First-principles data

formula, space group, functional, remark, ΔEf [eV/atom], experiment
Cs3F2Cl, No. 164, SevenNet-0+D3(BJ) (machine-learned potential), -, -2.50, -
pyrophanite (MnTiO3), -, SCAN, doubtful: it includes the strain energy of another functional's geometry, -2.88, "formation enthalpy = -1359 kJ/mol (hexagonal, 298 K)"
CGeSi, No. 12, PET-OMat-S (machine-learned potential), -, 0.36, -
RbCsI2S6, Pm, HSE06, -, -0.01, -
InGa2Al3P6, No. 156, LDA, -, -0.45, -
V2CSi, Pmn21, HSE06, -, -0.43, -
MgIr2Sn2, P-3m1, r2SCAN+rVV10, doubtful: it includes the strain energy of another functional's geometry, -0.39, -
LuSc3O6, No. 146, LDA, doubtful: it includes the strain energy of another functional's geometry, -3.88, -
Lu3Pd6AgAu2, No. 12, PET-OMat-S (machine-learned potential), -, -0.88, -
Sr2CuO2Br, R-3m, r2SCAN, -, -2.32, -
GaPSiTe, No. 156, PBEsol+D3(BJ), doubtful: it relaxed to a cell whose proportions differ from the given one's by over 8%, -0.06, -
Zn7SeTe6, No. 160, PBEsol, -, -0.43, -